Simulation summary

## PbNS3 (R-3, no. 148)
r2SCAN+rVV10 results
density: 5.171 g/cm³
mean distance to the nearest neighbour: 1.945 Å
lattice constant a: 6.161 Å
lattice constant c: 18.60 Å
mean distance from the Pb site to its 6 nearest neighbours: 3.063 Å

## Al5Sr4Si (Amm2, no. 38)
r²SCAN results
density: 2.901 g/cm³
mean distance to the nearest neighbour: 2.907 Å
lattice constant a: 4.411 Å

## Hf6Sn2As (P-62m)
r²SCAN results
density: 12.18 g/cm³
mean distance to the nearest neighbour: 2.827 Å
lattice constant a: 7.565 Å
lattice constant c: 3.807 Å
mean distance from the Sn site to its 9 nearest neighbours: 2.968 Å

## CuCoSnTe4 (Imma)
r²SCAN results
density: 6.817 g/cm³
mean distance to the nearest neighbour: 2.639 Å
lattice constant a: 8.010 Å
lattice constant b: 8.020 Å
lattice constant c: 11.40 Å
mean distance from the Te site to its 4 nearest neighbours: 2.729 Å

## Al2Cr5CN2 (R-3m, no. 166), ferromagnetic (11-20) sheets with alternating magnetization
PBEsol results
density: 5.670 g/cm³
mean distance to the nearest neighbour: 2.090 Å

## SnTa2Te6 (C2/m, no. 12)
rVV10 results
density: 7.626 g/cm³
mean distance to the nearest neighbour: 2.862 Å
lattice constant a: 18.00 Å
lattice constant b: 3.809 Å
lattice constant c: 8.166 Å
β of the conventional cell: 104.3 °

## ScPtCuTl (F-43m)
r²SCAN results
density: 12.10 g/cm³
mean distance to the nearest neighbour: 2.829 Å
lattice constant a: 6.534 Å
mean distance from the Tl site to its 8 nearest neighbours: 2.829 Å

## ordered Ti1.5Hf1.5C2 (P3m1, no. 156)
r²SCAN results
density: 8.699 g/cm³
mean distance to the nearest neighbour: 2.162 Å
lattice constant a: 3.188 Å
lattice constant c: 15.77 Å
mean distance from the Hf site to its first shell of neighbours: 2.296 Å